DFT results

Compound & Symmetry & Case & Method & Result \\
\hline
Hf₂Se₃Te & C2/m, No. 12 & Sb-for-Te substitution (Sb_{Te}), 1 out of 4 & optB88-vdW & density of electronic states g(E) within roughly 0.4 eV on either side of the Fermi level 0.203 states/eV per atom \\
Ba3In2Ge4 & C2/m & As substituting for Ge (next to 3 In), 1 in 12 & DFT-HSE06 & density of electronic states g(E) within roughly 0.4 eV on either side of the Fermi level 0.198 states/eV per atom \\
Zr₂GaN & R3m, No. 160 & - & DFT-HSE06 & density of electronic states g(E) within roughly 0.4 eV on either side of the Fermi level 0.310 states/eV per atom \\
Pd₃Al & P4/mbm, No. 127 & neutral Pd-site vacancy (V_{Pd}) (13-fold site), calculated in a cell of 32 atoms & HSEsol & density of electronic states g(E) within roughly 0.4 eV on either side of the Fermi level 0.315 states/eV per atom \\
Sc₂Pt₃CuSi₄ & P-4m2, No. 115 & - & r²SCAN+D3(BJ) & density of electronic states g(E) within roughly 0.4 eV on either side of the Fermi level 0.425 states/eV per atom \\
Hf3ZrN2 & P-3m1 & neutral Zr interstitial, 36-atom cell & DFT (LDA) & density of electronic states g(E) within roughly 0.4 eV on either side of the Fermi level 0.600 states/eV per atom \\
MgSc₂Al₉ & P4/mmm, No. 123 & neutral antisite Al on the Sc sublattice (Al_{Sc}), calculated in a cell of 48 atoms & rVV10 & density of electronic states g(E) within roughly 0.4 eV on either side of the Fermi level 0.384 states/eV per atom \\
Cu₈SnGe & P422, No. 89 & - & DFT-HSE06 & density of electronic states g(E) within roughly 0.4 eV on either side of the Fermi level 0.209 states/eV per atom; frequency of the highest optical mode at Γ in the computed cell 242.7 cm⁻¹ \\